First-principles data

normal spinel magnesium aluminate, calcium on the magnesium site (Ca_{Mg}) by DD-RSH-CAM -> nearest-neighbour Ca–O distance, charge state +1 2.09 Å, Ca off-site displacement, q = +1 0.01 Å, nearest-neighbour Ca–O distance, charge state 0 2.10 Å, Ca off-site displacement, q = 0 0.01 Å
BN in P63/mmc, layered hexagonal structure, in shear on (0001) along [1-100], other stresses relaxed by r2SCAN+rVV10 -> strain along the plane normal under 8.8% shear 0.5 %, strain along the plane normal under 9.6% shear 0.6 %, strain along the plane normal under 10.5% shear 0.7 %
clean β-Ga2O3(010) surface, F atom (in F4Mo; bonded to Mo; F-Mo 1.83 Å) of reacted MoF6 (split into F4Mo (on Ga and O) and 2 × F (on Ga)), θ = 0.73 nm⁻² by r2SCAN ΔSCF on r2SCAN+rVV10 geometries (remark: not checked against measurements; the surface is metastable, as it has a lower form; other products may be lower) -> ΔBE_initial(F 1s) vs. F bonded to Mo in MoF6(g) -0.46 eV
cubic CdTe (cadmium telluride) in F-43m, uniaxial deformation normal to the (100) planes, Poisson effect suppressed by HSE06 on r2SCAN geometries (remark: not checked against measurements; in r2SCAN an instability sets in before the peak) -> uniaxial-strain theoretical strength σ_th (estimated at the strain of the r²SCAN stress peak) 12.0 GPa
non-crystalline HfO2 layer over a non-crystalline In2O3 underlayer, In atom (bonded to 5 O at 2.08 to 2.18 Å; 2.5 Å from the defect's centre; 1.3 Å into the amorphous In2O3 from the interface) at an O vacancy with 2 N in place of 2 O beside it (charge +6; 1.3 Å into the amorphous In2O3 from the interface) in a stack by PBEsol ΔSCF on HSE06 geometries (remark: atoms' shifts narrowly missed their lab check; one small model of the interface; includes a wider rearrangement of the stack; an unsure alignment; atoms move off their sites) -> In 3d core-level shift with respect to the mean binding energy in the interior of a-In2O3 without the defect 0.33 eV, initial-state contribution to the In 3d core-level shift relative to the mean line position inside defect-free amorphous In2O3 0.31 eV, In 3d binding energy shift arising from final-state effects, relative to the average line inside the amorphous In2O3 in the absence of the defect 0.02 eV
ZrO2 + 12.5 at.% Ga (cation basis), orthorhombic Pbca, antipolar, with 3.12% of O sites empty to balance the dopant charge, in-plane lattice fixed to the polar phase's (111) plane at -2% biaxial strain, most stable orientation of this phase, one Zr28Ga4O62 special quasirandom structure by HSE06 on r2SCAN+rVV10 geometries (remark: not checked against measurements; the monoclinic phase is strongly distorted) -> energy difference with respect to the film in the monoclinic phase 44.3 meV per formula unit
a-InGaZnO4 at a low density of 5.24 g/cm³, Ga atom (bonded to 4 O; 3.85 Å from the defect) at interstitial H (charge +1; as a hydroxyl; nearest metals Ga at 2.4 Å, In at 2.6 Å, Zn at 2.7 Å, Ga at 2.9 Å and Zn at 3.4 Å) by DFT-r2SCAN (remark: not checked against measurements; a learned potential made the glass; without the cell's charged background, about 0.2 eV higher per unit of positive charge; with the core hole its sign may differ) -> initial-state Ga 1s core-level shift (CLS) from the mean Ga binding energy in the defect-free film 0.05 eV, change in the atom's initial-state Ga 1s binding energy on introducing the defect 0.01 eV
TaSi2 in P6222, Sb migration by the interstitial mechanism by DFT-r2SCAN (remark: not checked against measurements) -> diffusion barrier along [001] 2.53 eV, migration barrier in all three dimensions 2.97 eV, solution energy at the highest saddle point, relative to bulk Sb 8.40 eV
monoclinic Al7 B1 N8 in Cm, iridium on the aluminum site (Ir_{Al}), alloy with ordered site occupancy, 4b crystallographic site with 4 adjacent nitrogen atoms, 1.90 Å away on average by DD-RSH-CAM -> nearest-neighbour Ir–N distance, charge state +4 1.76 Å, Ir off-site displacement, q = +4 0.13 Å, nearest-neighbour Ir–N distance, charge state +3 1.79 Å, Ir off-site displacement, q = +3 0.21 Å, nearest-neighbour Ir–N distance, charge state +2 1.82 Å, Ir off-site displacement, q = +2 0.26 Å
zinc-blende GaAs in F-43m, Ga on As's site next to Se on As's site, charge -1, atom: As with 4 Ga at 2.43 to 2.48 Å, 4.0 Å from the defect by DFT-r2SCAN -> net Bader charge on As in the ground state -0.67 e, change in As Bader charge relative to the perfect crystal 0.00 e
zircon (ZrSiO4), lanthanum on the zirconium site (La_{Zr}), charge +1, spin 1, about C1 symmetry, nucleus: Zr with 8 O at 2.05 to 2.31 Å, 2.11 Å from the atom with the most spin by DD-PBE0 on HSE06 geometries (remark: the defect's images may have set the spin's place; the isotropic part lacks core polarization) -> ⁹¹Zr dipolar hyperfine term T (A∥ = a_iso + 2T) 0.23 MHz
isolated Al adatom on Au(111) under 1.5% biaxial compressive strain by transition-state theory on PBEsol with r2SCAN+rVV10's prefactor (remark: not checked against measurements; the prefactor is assumed, and may be tenfold off) -> adatom-surface atom exchange rate per path at 25 °C 2.2e+06 s⁻¹, adatom-surface atom exchange rate per path at 100 °C 3.9e+07 s⁻¹, adatom-surface atom exchange rate per path at 250 °C 1e+09 s⁻¹, adatom-surface atom exchange rate per path at 400 °C 6.4e+09 s⁻¹
aqueous-phase Si–C bond cleavage by H2O in a Si(OH)3-CH3 cluster model of low-k organosilicate glass, 1 extra explicit H2O, pure water, direct path, no adduct by LC-ωPBE-D3(BJ)/SMD//B3LYP-D4 (remark: this method missed its lab check) -> Δ‡G at 25 °C (greatest increase from the reactants or any preceding local minimum) 208.1 kJ mol⁻¹, log10(k_Eyring/s⁻¹) per bond at 25 °C in pure water -23.7
Ir(111), with a quarter layer of O in fcc hollows (2×2), W atom (in Cl3OW; bonded to O and 3 Cl, and to O and Ir of the surface) of reacted WOCl4 (split into Cl3OW (on Ir and O) and Cl (on Ir)), coverage 0.98 per nm² by r2SCAN+rVV10 (remark: other products may be lower) -> internuclear distance of the tungsten-oxygen bond 1.69 Å, length of the shortest tungsten–chlorine bond 2.37 Å, W-Cl bond length (max) 2.40 Å, W(adsorbate)-O(surface) bond distance 1.78 Å, W(adsorbate)-Ir(surface) bond distance 3.20 Å, height above the topmost non-hydrogen atom of the adsorbate-free surface 1.6 Å
substitutional nitrogen (N_O) near the interface in an amorphous HfO2-on-In3GaZn2O8 stack, both layers amorphous, 6.4 Å into the amorphous In3GaZn2O8 from interface 1, at a site bonded to 1 Ga + 2 In + 1 Zn, Fermi level at the VBM of amorphous In3GaZn2O8, against N2 molecules and O2 molecules by DFT-HSE06 (remark: one site in one model; not checked against measurements) -> formation energy of the 0 charge state 4.92 eV, formation energy of the -1 charge state 6.65 eV
hydroxyl-terminated wurtzite ZnO(0001) with bridging OH at a surface density of 5.6 nm⁻², C atom (in C4H10In; bonded to 3 H and C; one of 2 alike) of the adsorbed product of the step O-H* + InEt3 → O-InEt2* + C2H6, θ = 0.92 nm⁻² by r2SCAN on r2SCAN+rVV10 geometries (remark: the slab has an unscreened polarization field; the product may have lower forms) -> C Bader charge (ground state) 0.12 e, Bader charge of C with the core hole (hole charge included) -1.11 e, Bader electrons gained by the adsorbate upon core-hole creation (overestimates the charge transfer) 0.11, spread of the C 1s initial-state shifts across like atoms (highest minus lowest) 0.09 eV
direct dissociation of CN* to adsorbed C and adsorbed N over Pt(111) by rev-vdW-DF2 (remark: not checked against measurements) -> Δ_rE for separately adsorbed species -0.15 eV
the reaction HCOOH* + Br* → HCOO* + HBr* on W(110) by harmonic transition-state theory on RPBE//rev-vdW-DF2 -> log10 of the forward rate coefficient in s⁻¹ per surface site at 200 °C, for unit coverages of the reactants 0.2, log10 of the forward rate coefficient in s⁻¹ per surface site at 300 °C, for unit coverages of the reactants 2.6, log10 of the forward rate coefficient in s⁻¹ per surface site at 400 °C, for unit coverages of the reactants 4.3, log10 of the reverse rate constant in s⁻¹ at 300 °C, per site at unit coverages 12.2
O out-diffusion at the Si/Ti-terminated C54-TiSi2(131) surface, axes a < b < c, the most weakly bound atom of an adsorbed layer of 9.5 O atoms/nm² (7 per cell), with the others left on the surface, from its most stable site 2.15 to 4.3 Å deep to that up to 2.15 Å deep by BEEF-vdW on rescaled rev-vdW-DF2 geometries (remark: not checked against measurements; a lower route may have been missed; not the effective barrier, as the route passes a lower minimum that would trap the atom) -> transition-state energy relative to the initial state, excluding zero-point energy 0.41 eV
non-crystalline In–Ga–Zn oxide with [In]:[Ga]:[Zn] = 3:1:2, In atom (bonded to 5 O; 3.73 Å from the defect) at an O vacancy (charge +2; the missing O was bonded to 2 In and 1 Zn; nearest metals Zn at 2.2 Å, In at 2.6 Å, In at 2.6 Å, Zn at 2.9 Å and In at 3.1 Å) by HSE06 on r2SCAN geometries (remark: such values missed their lab check, which had only other elements; a learned potential made the glass) -> ¹¹⁵In quadrupolar coupling constant C_Q 108 MHz
the aqueous cleavage of the Si-H bond of Si(OSiH3)2(SiH3)-H (a cluster model of silicon's native oxide) by water (helped by H3PO4), 3 further explicit waters, etchant at 1 mol/L, associative path by PBE0-D3(BJ)/SMD//B3LYP-D4 (remark: this method missed its lab check) -> ΔG of the reactant complex vs. separated reactants (25 °C) 26.1 kJ mol⁻¹, relative Gibbs free energy of TS1 (Si-O bond forming and 2 H transfers, 25 °C, separated reactants set to zero) 83.6 kJ mol⁻¹, G(adduct intermediate) − G(separated reactants) at 25 °C 64.7 kJ mol⁻¹, Gibbs free energy of TS2 (Si–H bond cleavage with H transfer) relative to the separated reactants at 25 °C 91.6 kJ mol⁻¹, ΔG(separated reactants → product complex) at 25 °C -47.9 kJ mol⁻¹
bare β-Si3N4(0001), N atom (in C11H22HfN3; bonded to 2 C and Hf, and to Si of the surface; one of 2 alike) of reacted HfCp(NMe2)3 (split into C11H22HfN3 (on N and Si) and H (on N)), coverage 0.67 per nm² by r2SCAN on r2SCAN+rVV10 geometries (remark: the surface is metastable, as it has a lower form; other products may be lower) -> N Bader charge (ground state) -1.50 e, Bader charge of N with the core hole (hole charge included) -1.31 e, Bader electrons gained by the adsorbate upon core-hole creation (overestimates the charge transfer) 0.18, spread of the N 1s initial-state shifts across like atoms (highest minus lowest) 0.20 eV
Hf,C-codoped wurtzite Al0.67Sc0.33N with 8.33% of the cation sites occupied by Hf and 8.33% of the anion sites by C, stress-free, Al28Sc16Hf4C4N44 SQS supercell, one configuration by DFT-HSE06 -> c-axis longitudinal acoustic velocity with piezoelectric stiffening 7.69 km/s
hydroxylated monoclinic HfO2(001) surface (7.6 bridging OH/nm²), surface Hf atom (bonded to 6 O, and to N of the adsorbate; 1.1 Å below the adsorbate-free surface's top heavy atom) beside intact adsorbed NH3, θ = 0.95 nm⁻² by r2SCAN ΔSCF on r2SCAN+rVV10 geometries (remark: its lab check passed, but had no case like this; its calibration, in a metal, may not carry over; less sure for a transition metal in a compound) -> Hf 4f7/2 binding energy (referenced to the vacuum level of the adsorbate-free surface, calibrated to one measured line) 21.38 eV